{"formula": "Rb6Si2O7", "sg": "P21/c", "case": "valence-band holes", "xc": "r2SCAN + SOC", "remark": "The holes are so heavy that they may hop rather than move in bands, which the calculation assumes", "maximum power factor per unit relaxation time (PF/τ) at 600 K [×10¹⁰ W/(m K² s)]": 6.2, "maximum power factor per unit relaxation time (PF/τ) at 900 K [×10¹⁰ W/(m K² s)]": 5.2}
{"formula": "AuInBi", "sg": "C2/m", "case": "197Au nuclear gamma resonance (NGR) spectrum", "xc": "r2SCAN+rVV10", "quadrupole splitting ΔEQ of Au [mm/s]": 1.15, "EFG Vzz (Au) [×10²¹ V/m²]": 10.9, "η of the EFG at Au": 0.02}